First-principles data

HSE06 hybrid DFT gives interstitial hydrogen near the interfaces of Si<sub>3</sub>N<sub>4</sub> with the two polar faces of GaN (2.5 Å into the amorphous Si3N4 from interface 2, the N face, (000-1), of GaN against Si3N4, bonded to 1 N at charge +1, bonded to 1 Si at charge -1) (remark: one site in one model; one charge is only metastable; its depth differs with its charge; this method missed its lab check) a (+1/-1) charge transition level above the VBM of GaN of 3.30 eV, an E<sub>c</sub> − E(+1/-1), GaN of -0.09 eV, a trap energy E<sub>T</sub> − E<sub>V</sub> for the +1/-1 transition, with respect to the a-Si<sub>3</sub>N<sub>4</sub> valence band of 2.95 eV and an E<sub>c</sub> − E(+1/-1), amorphous Si<sub>3</sub>N<sub>4</sub> of 1.50 eV.
HSE06 on r2SCAN+rVV10 geometries predicts that oxygen-deficient Al-doped rutile TiO<sub>2</sub> (2 Ti-site Al and 1 O vacancy in 12 f.u.) (lowest arrangement found, stress-free) (remark: not checked against measurements) has an energy relative to 0.833 rutile TiO2 + 0.083 corundum Al2O3 of 132.2 meV per formula unit.
r2SCAN meta-GGA gives substitutional Cl at the O site in a-InGaZnO with In:Ga:Zn = 1:1:2 (charge +1, as a chloride ion, with Cl bonded to Zn at 2.47 Å, In at 2.53 Å, In at 2.60 Å, Zn at 2.67 Å) (remark: a learned potential made the glass) a highest defect-mode frequency in the harmonic, fixed-host approximation of 247 1/cm and an AIM charge q(Cl) of that atom of -0.65 e.
HSE06 hybrid DFT predicts that Ga migration by the vacancy mechanism in zinc-blende InP (F-43m) (path: the lowest for long-range travel, on In's site, paired with a vacancy of In, charge -3) (remark: the same calculation in r2SCAN missed its lab check) has a lowest principal value of the elastic dipole difference, saddle point minus orientation-averaged ground state (positive = expansive) of -3.7 eV, an intermediate principal value of the saddle-point elastic dipole tensor relative to the orientation-averaged ground state (positive = expansive) of -1.9 eV and a highest principal value of the activation elastic dipole tensor (saddle point minus orientation-averaged ground state, positive for expansion) of 4.6 eV.
r2SCAN + transition-state theory with r2SCAN vibrations gives V_Ir-V_Si divacancy in iridium monosilicide (Pnma) (remark: this method missed its lab check on diffusion in compounds; the perfect crystal would probably distort at 0 K; a lower path may exist; the crystal distorts easily, so it may depend on the cell) a log10(D<sub>defect</sub>,c / cm² s⁻¹) at 300 °C of -18.5.
optB88-vdW//rev-vdW-DF2 gives the reaction MoF6* → MoF5* + F* on Mo(110) precovered with 10.7 Si per nm² (1.12 nm² cell) (remark: the same calculation in rev-vdW-DF2 missed its lab check on clean surfaces' barriers; the surface itself rearranges; only an estimate, as no saddle converged; further bonds break past the saddle) a forward barrier E<sub>a</sub>,fwd, referenced to the adsorbed reactant of 0.11 eV and an apparent activation energy relative to the gas-phase reactant of -1.98 eV.
rev-vdW-DF2//r2SCAN+rVV10 gives the reaction H* + H* → H2(g) (recombinative desorption) at neighbouring atoms of two dimers in one row (Ge-H and Ge-H) on otherwise clean Ge (001)-2×1 surface with +1.5% in-plane lattice strain (2.64 nm² cell) (remark: not checked against measurements) an overall reaction energy, products separated of 0.65 eV, a reaction energy to the adsorbed products, before desorption of 0.59 eV and an energy needed to release the adsorbed product into the gas phase of 0.06 eV.
r2SCAN meta-GGA predicts that ZnO (P63mc) at a doping level of 2.6×10²¹ cm⁻³ (6.25% substitution of Zn by Sb) (periodic array of neutral dopants, at the undoped r2SCAN lattice, site symmetry 1) (remark: not checked against measurements; another form is close in energy, and other methods may prefer it) has a change in Fermi level penetration into the conduction band caused by the spin–orbit interaction (undoped host, rigid-band model, matched electron concentration) of 0.000 eV.
r2SCAN with HSE06 band edges predicts that Pt<sub>Zn</sub> in indium gallium zinc oxide (R3m) (remark: such peaks were too low in GaN) has an E<sub>em</sub> (radiative e⁻ capture, initial charge +2) of 0.65 eV.
optB88-vdW//rev-vdW-DF2 gives MoO<sub>2</sub>Cl adsorbate on Mo<sub>5</sub>Si<sub>3</sub>(110), Si-terminated (remark: the same calculation in rev-vdW-DF2 missed its lab check) an energy of adsorption (negative = exothermic) of -4.02 eV and a formation energy relative to Mo(s), HCl(g), H<sub>2</sub>O(g) and H<sub>2</sub>(g) of -2.56 eV.
DD-RSH-CAM predicts that As on Si's site in Si2ON2 (Cmc21) (remark: the host's gap may be too wide; this method missed its lab check) has a transition level (-1/+1) above E<sub>v</sub> of 4.88 eV, a transition level (-1/+1) below E<sub>c</sub> of 3.23 eV, a transition level (-3/-1) above E<sub>v</sub> of 6.77 eV and a transition level (-3/-1) below E<sub>c</sub> of 1.34 eV.
DFT (PBEsol) predicts that the (010) 180° domain wall in orthorhombic Pca21 ZrO<sub>2</sub> (with the tetragonal pattern reversed and the polar layers in register, which is locally Pbca, strained across the polar axis by +3% along a and 0% along b) (remark: not checked against measurements) has a domain wall energy of 18.1 mJ/m², a barrier for the whole wall to move one step with oxygen crossing the cation plane of 184.0 mJ/m² and a polarization change across the domain wall, with oxygen crossing the cation plane of 139.1 μC cm⁻².
r2SCAN meta-GGA predicts that a Si dangling bond (backed by three Si, a centre of the Pb family) with added H near the interface of SiO2 on Si(001) (model 3) (0.9 Å into the Si from interface 1) (remark: one site in one model; a lower structure may be missing; the same calculation in HSE06 missed its lab check) has a ΔE<sub>pass</sub> (molecular H<sub>2</sub> reference, E<sub>F</sub> at Si midgap, negative if exothermic) of -1.11 eV.
r2SCAN-D4//ωB97X-D3(BJ) gives the gas-phase dissociation BCl(OiPr) → B(OiPr) + Cl (remark: not checked against measurements) a bond strength (BDE, 0 K) of 3.54 eV.
RPBE//rev-vdW-DF2 gives the reaction Rh(CH2CHCH2)2(CH2CHCH)* → Rh(CH2CHCH2)2* + CH2CHCH* on Si-terminated MnP-type RhSi(011) (axes b < a < c) (remark: this method puts whole depositions too far uphill) a ΔE<sub>rxn</sub> (species adsorbed separately) of -1.00 eV.
rev-vdW-DF2 predicts that CH<sub>2</sub>NH* → CH<sub>2</sub>* + NH* on Si-terminated CoSi<sub>2</sub>(111) (remark: the barrier may be too low, as DFT didn't follow the whole path) has a d<sub>TS</sub>(C-N), breaking bond of 2.14 angstrom, a TS imaginary mode frequency with a frozen slab (absolute value) of 233 1/cm, a Q<sub>ads</sub>^TS (Bader, net) of -1.62 e and a ΔZPE‡ (forward) of -0.11 eV.
LAK on r2SCAN geometries predicts that ZnO (P63mc) at a doping level of 2.6×10²¹ cm⁻³ (6.25% substitution of Zn by La) (periodic array of neutral dopants, at the undoped r2SCAN lattice, no spin-orbit coupling) (remark: the same calculation in HSE06 missed its lab check; the Fermi level is uncertain) has an E<sub>F</sub> − E<sub>VBM</sub> of 3.159 eV and an absorption-edge blueshift of 1.923 eV.
ωB97M-V//PBE0-D3(BJ) predicts that the gas-phase reaction Ga(NMe2)2(OH) → Ga(NMe2)2 + OH (remark: not checked against measurements) has a bond dissociation enthalpy (BDE) at 298 K of 434.9 kJ mol⁻¹, a ΔG<sub>rxn</sub> at 298 K and 1 bar of 390 kJ mol⁻¹, a ΔG<sub>rxn</sub> at 500 K and 1 bar of 359 kJ mol⁻¹ and a ΔG<sub>rxn</sub> at 700 K and 1 bar of 329 kJ mol⁻¹.
PBEsol at r2SCAN's lattice predicts that Al on Si's site next to interstitial H in beta-Si3N4 (P63/m) (charge 0, C1 symmetry, local vibrational mode: the 3rd highest of 5, a bend or wag of H across its bond to N) has a vibrational frequency in the harmonic approximation of 1210 1/cm.
PBEsol ΔSCF on r2SCAN geometries predicts that H<sub>i</sub>–H<sub>i</sub> in silicon (charge 0, atom: Si with 4 Si at 2.35 to 2.39 Å, 2.2 Å from the defect) (remark: such values missed their lab check; one k-point can split like atoms by about 0.3 eV; the frozen core may make Si's shifts 10 to 20% too large) has a Si 2p core-electron binding energy shift (ΔCEBE) relative to the pristine lattice of 0.05 eV.
HSE06 hybrid DFT predicts that interstitial B (B<sub>i</sub>) diffusion in monoclinic hafnia (path: the lowest for long-range travel along one line, charge +3) (remark: not checked against measurements) has an E<sub>mig</sub> of 0.69 eV.
r2SCAN+rVV10 predicts that one Cl2 molecule in methylated silica glass (SiCOH) with three Si atoms per methyl group (simulation cell Si<sub>30</sub>C<sub>10</sub>O<sub>55</sub>H<sub>30</sub>) (at one cell's bottleneck, in a ring of 9 Si and 9 O atoms, centred 2.11 Å from the nearest atom of the undisturbed glass, closest contact Cl to O 2.58 Å) (remark: the glass is a bond-switching model; a lower path may be missing) has a jump distance of 5.6 angstrom, a maximum net host-atom displacement Δr<sub>max</sub> for the jump of 1.3 angstrom, a ΔE‡ for that one hop from the shallower to the deeper site (coarser settings) of 0.42 eV and a single-hop migration barrier from the deeper site (coarser settings) of 1.31 eV.
harmonic transition-state theory on optB88-vdW//rev-vdW-DF2 predicts that HCHO(a) → CH<sub>2</sub>(a) + O(a) on NiSi(111)-Ni/Si (remark: the same calculation in rev-vdW-DF2 missed its lab check on barriers) has a log10 of the rate constant of the forward reaction in s⁻¹ at 200 °C of 5.8, a log10 of the rate constant of the forward reaction in s⁻¹ at 300 °C of 7.1, a log10 of the rate constant of the forward reaction in s⁻¹ at 400 °C of 8.0, a log10 of the backward rate constant in site⁻¹ s⁻¹ at 300 °C and unit coverages of -2.6 and a log10 of the fraction of gas-phase collisions with the surface that lead to reaction at 300 °C of 0.0.
PBEsol on rescaled r2SCAN geometries gives a free-standing 0.56 nm thick (111) film of PtAl (P213) (8 atomic layers, unlike faces with the top one Pt-terminated and cut 0.87 Å above the next Al layer, 300 K, current along [10-1]) (remark: not checked against measurements) a conductance per unit width in the ballistic limit (Fermi energy shifted by -0.2 eV) of 3.44 G₀/nm, a conductance per unit width in the ballistic limit (Fermi energy shifted by -0.1 eV) of 3.74 G₀/nm, a conductance per unit width in the ballistic limit (Fermi energy shifted by +0.1 eV) of 2.43 G₀/nm and a conductance per unit width in the ballistic limit (Fermi energy shifted by +0.2 eV) of 2.54 G₀/nm.
HSE06 ΔSCF gives an O atom (bonded to 3 Hf at 2.06 to 2.16 Å; 3.5 Å from the defect's centre; 3.1 Å into the monoclinic HfO2 from the interface) at an O vacancy with added 2 H (charge +2; 0.9 Å into the monoclinic HfO2 from the interface) in a stack of m-HfO<sub>2</sub>(001) on a-SiO<sub>2</sub> (remark: atoms' shifts narrowly missed their lab check; one small model of the interface) an E<sub>B</sub>(O 1s) − mean E<sub>B</sub>(O 1s, interior of defect-free monoclinic HfO<sub>2</sub>) of 0.70 eV.
PBEsol + Landauer transport predicts that the fcc Cu(111) / about 10 Å of melt-quenched Ti3SiN4 / fcc Cu(111) junction (the lowest in energy of 3 small samples, listed from the bottom up, close-packed rows parallel, the two leads aligned) (remark: the same calculation in r2SCAN missed its lab check on sharp joins of pure metals; a learned potential made the glass) has an ASR (area-specific resistance) of 4.77 fΩ m², an electron reflection coefficient R (mean) of 84.2 % and an area-normalised Landauer conductance, G/A of 0.1764 ×10¹⁵ S/m².
B2GP-PLYP-D3(BJ)//ωB97X-D3(BJ) predicts that the capture of a free electron by vapor-phase Pt(PF<sub>3</sub>)<sub>2</sub> with dissociation to Pt(PF<sub>3</sub>)⁻ + PF<sub>3</sub> (remark: not checked against measurements) has a 0 K thermochemical threshold energy of 0.64 eV.
transition-state theory on optB88-vdW//r2SCAN+rVV10 gives the reaction SiMe2(C2H4CF3)(NMe2) → C7H15F3NSi* + H* (by C-H scission; SiMe2(C2H4CF3)(NMe2) = (dimethylamino)dimethyl(3,3,3-trifluoropropyl)silane) on bare W(110) surface (1.13 nm² cell, gas at 10 Pa) (remark: r2SCAN+rVV10 missed its lab check on sticking probabilities) an Arrhenius activation energy referenced to the adsorbed state at 250 °C of 0.32 eV, a log10[k(250 °C)/s⁻¹] for the adsorbed precursor state reacting of 9.2, a log10 of the back-reaction rate constant in s⁻¹ at 250 °C of 1.9 and a log10 of the reaction probability per surface collision at 250 °C of 0.0.
optB88-vdW//rev-vdW-DF2 predicts that AlF<sub>3</sub> adsorbed on Al-terminated γ-TiAl(110) (remark: the same calculation in rev-vdW-DF2 missed its lab check on binding energies) has a harmonic Gibbs free energy of adsorption at 10 Pa and 200 °C of -0.95 eV, a harmonic Gibbs free energy of adsorption at 10 Pa and 300 °C of -0.69 eV and a harmonic Gibbs free energy of adsorption at 10 Pa and 400 °C of -0.44 eV.
PBEsol on r2SCAN geometries predicts that an extra Sb atom in amorphous SiO2 (charge +3, Fermi level at mid-gap, mean over cells' lowest sites) (remark: not checked against measurements; a learned potential made the glass) has a formation energy with μ_Sb = E(bulk Sb) of 7.05 eV and a solution energy referenced to the isolated Sb atom of 3.95 eV.
DD-r2SCAN gives Al<sub>C</sub> in 4H-silicon carbide (in its lowest form at each charge) (remark: the same atoms are lower as another defect; not checked against measurements) a lowest eigenvalue of the elastic dipole tensor in charge state 0 (positive for lattice expansion) of 19.8 eV, a middle principal value of the elastic dipole tensor P<sub>ij</sub> at q = 0 (positive = expands the crystal) of 29.5 eV and an elastic dipole tensor, max. principal value (q = 0, > 0 for expansion) of 32.1 eV.
HSE06 on r2SCAN geometries gives an O atom (bonded to 4 Zn; 3.83 Å from the defect) at interstitial H (charge -1; as a hydroxyl; nearest metals Zn at 2.2 Å, Zn at 2.3 Å, Zn at 2.4 Å, Zn at 2.6 Å and In at 2.8 Å) in a-InZnO (In:Zn = 1:3) (remark: such values missed their lab check; a learned potential made the glass; it may ionize in a larger cell; metals trap two of the electrons, and in HSE06 such forms are almost never as stable as charge +1) a ¹⁷O quadrupole coupling C_Q (eQV_zz/h) of 1.87 MHz.